Simulation summary

According to optB88-vdW, the (110) surface of intermetallic Mn2Au3Al in P4mm (7.1 Å film) has a workfunction of 4.71 eV.
At the HSE06 level, neutral interstitial Se (Se_i) in Cr4GeSe8 in F-43m (26-atom cell) shows a N(E) within ~0.4 eV of EF of 0.109 states/eV per atom, a DOS spin polarization near EF of 23.75 %, a net magnetic moment of the simulation cell (spin only) of 22.22 μ_B and a largest atomic spin magnetic moment of 3.121 μ_B.
At the MS0 level, neutral antisite Ru on the Al sublattice (Ru_Al) in intermetallic TiNb2Ru4Al in R-3m (32-atom cell) shows a N(E) within ~0.4 eV of EF of 0.387 states/eV per atom.
At the r2SCAN+rVV10 level, MnO8Rh2Te in P2/m shows a N(E) within ~0.4 eV of EF of 0.306 states/eV per atom, a DOS spin polarization near EF of 29.65 % and a largest atomic spin magnetic moment of 2.846 μ_B.
According to HSEsol, the (101) surface of intermetallic La4RhPd in P4/mcc (9.5 Å film) has a calculated VBM–CBM gap of 0.00 eV.
At the TASK level, Rh substituting for Ti in half-Heusler TiPtGe in F-43m (1 in 8) shows a calculated energy of the lowest unoccupied state relative to the highest occupied state of 0.000 eV.
At the HISS+SOC level, a (110)-cut slab of intermetallic MgPtIn (about 11 Å thick) shows a N(E) within ~0.2 eV of EF of 0.408 states/eV per atom.
At the HISS level, a Na-on-Mg substitution (Na_Mg) in ordered MgSiP0.5As1.5 in C2 (1 in 8) shows a calculated maximum gap around the Fermi energy of 0.880 eV, a calculated energy of the lowest unoccupied state relative to the highest occupied state of 0.872 eV, a net magnetic moment of the simulation cell (spin only) of 1 μ_B and a largest atomic spin magnetic moment of 0.275 μ_B.
According to r2SCAN, the (100) surface of AsCuIn2Se2 in I-4m2 (6.3 Å film) has an average nearest-neighbor distance of 2.500 Å, a separation of the film's two opposite outermost atomic planes of 4.811 Å and a minimum distance between any two atoms of 2.365 Å.
According to HSE06, Ga4Ta3NbO16 in C2 has a calculated VBM–CBM gap of 4.99 eV.
According to HSE06+D3(BJ), a nanosheet of iridium nickel selenide IrNiSe4 in C2/m (3 layers) has a calculated VBM–CBM gap of 0.00 eV.
At the HSE06 level, the (010) surface of Y2PdCuAl4 in Amm2 (10.6 Å film) shows a N(E) within ~0.2 eV of EF of 0.334 states/eV per atom.